Formula & Symmetry & Case & Theory & Remark & Result \\
\hline
Sn₃Se₄ & - & Bi-for-Sn substitution (BiSn) (site 1 of 2) in a sheet, 1 in every 12 substituted & r²SCAN+SOC & doubtful: the cells may differ in a second way, such as a distortion that only some of them made, so their differences needn't come from the stated change & work function 5.18 eV \\
monoclinic Y₄C₂Te & P2₁/m & I-for-Te substitution (ITe), 1 in every 4 substituted & r²SCAN & - & density of states within about 0.4 eV of the Fermi level 0.462 states/eV per atom \\
monoclinic Pb₅SnTe₆ & C2/m & - & PET-OMat-S (machine-learned potential) & - & volume 35.1 Å³/atom \\
Ti2PbN & R-3m & - & LDA & - & density of states within about 0.4 eV of the Fermi level 0.634 states/eV per atom \\
orthorhombic ordered Mg₀.₂₅Cd₀.₅Zn₀.₂₅Te & Pmm2 & - & HSE & - & calculated widest gap near the Fermi level 2.077 eV; calculated gap between filled and empty levels 2.077 eV \\
MAX-phase Ta₂GaC & - & Pb-for-Ta substitution (PbTa), 1 in every 16 substituted & optB86b-vdW & doubtful: it includes the strain energy of another functional's geometry & substitution energy 5.10 eV \\
monoclinic Mn₂Fe₃ & C2/m & - & PET-OMat-S (machine-learned potential) & - & shear modulus (Hill average) 75.12 GPa; Young's modulus (Hill average) 197.2 GPa; Poisson's ratio (Hill average) 0.313; longitudinal speed of sound in a polycrystal 5.796 km/s; transverse speed of sound in a polycrystal 3.026 km/s; elastic Debye temperature 450.1 K \\
tetragonal Rh₄Ni₃Ge(100) & I4/mmm & 7.6 Å slab & vdW-DF-C09 & - & magnetic moment 0.18 μB/atom \\